SrCa2Al, slab model of the (110) surface, ~8 Å thick, indexed on the ordered crystal's axes
functional: rMS-RPBEl
average DOS within approximately ±0.2 eV of the Fermi level: 0.833 states/eV per atom

Ta5Mo (P-3m1), (10-10) facet, film 8.0 angstroms in thickness
functional: DFT-LDA
average DOS within approximately ±0.2 eV of the Fermi level: 1.241 states/eV per atom

YScSe2 (R3m)
functional: r2SCAN meta-GGA
a: 3.877 Å
cell length c: 20.55 Å
ρ_calc: 5.433 g/cm³
mean nearest-neighbour distance: 2.750 Å
minimum interatomic distance: 2.668 Å

Hf2TaAu (P4/mmm), (110) facet, film 7.1 angstroms in thickness
functional: r2SCAN meta-GGA
mean nearest-neighbour distance: 2.842 Å
slab thickness d between the centres of the outermost atoms: 4.774 Å
minimum interatomic distance: 2.761 Å

MgMnRhPt, slab model of the (110) surface, thickness ~9 Å, Cd replacing the outermost Mg atoms
functional: HISS
net magnetization: 1.29 Bohr magnetons per atom

V3GaO8 (P1), P_O (site 6 of 8), 1 of 24 replaced
functional: GGA-PBEsol
substitutional energy: 5.75 eV

Ru2Pt5AgAl7 (Cm), V_Ru^× (site 1 of 2), 45-atom cell, chemical potentials of the pure elements
functional: PET-MAD-S 1.6 (machine-learned potential)
E_f: 1.47 eV

CaSnO3 (calcium metastannate) (R-3), Ba_Ca, 1 of 6 replaced
functional: HSE06 hybrid DFT
remark: doubtful: two programs disagree under PBEsol
substitutional energy: 0.92 eV

WP2 (Cmc21)
functional: HSE12s
average DOS within approximately ±0.4 eV of the Fermi level: 0.129 states/eV per atom

ZrTa2C3 (C2/c)
functional: r2SCAN+rVV10+SOC
remark: doubtful: it includes the strain energy of another functional's geometry
enthalpy of formation: -0.88 eV atom⁻¹

In4Sn4BiSb3 (P-43m)
functional: PET-OMat-S (machine-learned potential)
bulk modulus B0: 33 GPa

tetragonal intermetallic FeIr$_3$ (No. 123), bismuth substituting for iridium (site 2 of 2), 1 out of 24
functional: PBEsol+SOC
average DOS within approximately ±0.4 eV of the Fermi level: 1.093 states/eV per atom
largest on-site spin moment: 2.403 μB
maximum on-site orbital magnetic moment (absolute value): 0.103 μB

LiScPdSn (F-43m), (110) facet, film 9.1 angstroms in thickness
functional: MGGAC
workfunction: 2.77 eV

Rh5Sn (C2/m)
functional: PET-OMat-S (machine-learned potential)
lowest optical phonon frequency at Γ (imaginary shown as negative): 116.3 1/cm

Nb8Pt (I4/mmm)
functional: SevenNet-l3i5 (machine-learned potential)
remark: without LO-TO splitting
maximum zone-center phonon frequency (no LO-TO splitting): 187 1/cm

CdGeO3 (cadmium metagermanate) (C2/c), (001) facet, film 7.9 angstroms in thickness
functional: N12-SX
calculated direct gap Eg,dir: 2.694 eV